{"compound": "tetragonal TiZrSi", "space_group": "#139", "system": "(001) biaxial strain, ε = +1.2%", "method": "PET-OMat-S (machine-learned potential)", "elastic strain energy [meV per atom]": 3.761, "average in-plane stress (σ_xx + σ_yy)/2 (tensile > 0) [GPa]": 2.743}
{"compound": "triclinic Au2BaSiTe3Se", "space_group": "#1", "system": "under uniaxial strain of -1.6% in the [100] direction", "method": "DFT (PBEsol)", "elastic strain energy [meV per atom]": 0.601, "stress along the uniaxial loading direction (positive for tension) [GPa]": -0.381}
{"compound": "cubic RhAgCaH6", "space_group": "#216", "system": "+1.5% [001] uniaxial strain, lateral dimensions fixed", "method": "r2SCAN meta-GGA", "elastic strain energy [meV per atom]": 0.647, "stress along the uniaxial loading direction (positive for tension) [GPa]": 1.421}
{"compound": "tetragonal MgCs2H4", "space_group": "#139", "system": "+2.4% equibiaxial strain in (100), other strain components zero", "method": "DFT (PBEsol)", "elastic strain energy [meV per atom]": 2.504, "average in-plane stress (σ_xx + σ_yy)/2 (tensile > 0) [GPa]": 0.827}
{"compound": "2H-WS2", "system": "under uniaxial strain of -3% in the [1-100] direction", "method": "r2SCAN+rVV10", "elastic strain energy [meV per atom]": 13.17, "stress along the uniaxial loading direction (positive for tension) [GPa]": -7.805}
{"compound": "LiSn2I5", "space_group": "C2", "system": "+2% uniaxial strain along [100]", "method": "mBEEF", "remark": "doubtful: the cell may not be fully relaxed", "elastic strain energy [meV per atom]": 0.191}
{"compound": "orthorhombic Ni2W", "space_group": "#71", "system": "(001) biaxial strain, ε = -2%", "method": "SevenNet-0 (machine-learned potential)", "elastic strain energy [meV per atom]": 11.74, "average in-plane stress (σ_xx + σ_yy)/2 (tensile > 0) [GPa]": -7.322}
{"compound": "tetragonal Al4AsS3", "space_group": "#139", "system": "under uniaxial strain of +2.4% in the [001] direction", "method": "CHGNet 0.3.0 (machine-learned potential)", "elastic strain energy [meV per atom]": 4.443, "stress along the uniaxial loading direction (positive for tension) [GPa]": 3.158}
{"compound": "monoclinic Ga2InTe2Se", "space_group": "#8", "system": "(001) biaxial strain, ε = +1.5%", "method": "r2SCAN+rVV10", "elastic strain energy [meV per atom]": 2.268, "average in-plane stress (σ_xx + σ_yy)/2 (tensile > 0) [GPa]": 0.766}
{"compound": "β-PbO", "system": "(100) biaxial strain, ε = +0.5%", "method": "DFT-LDA", "elastic strain energy [meV per atom]": 0.321, "average in-plane stress (σ_xx + σ_yy)/2 (tensile > 0) [GPa]": 0.564}
{"compound": "CaZrGeO5", "space_group": "C2/c", "system": "+1.6% biaxial strain in the (001) plane, other dimensions held", "method": "CHGNet 0.3.0 (machine-learned potential)", "elastic strain energy [meV per atom]": 4.761, "average in-plane stress (σ_xx + σ_yy)/2 (tensile > 0) [GPa]": 3.358}
{"compound": "rhombohedral InS", "space_group": "#160", "system": "-3.6% equibiaxial strain in (0001), other strain components zero", "method": "rev-vdW-DF2", "elastic strain energy [meV per atom]": 23.76, "average in-plane stress (σ_xx + σ_yy)/2 (tensile > 0) [GPa]": -4.147}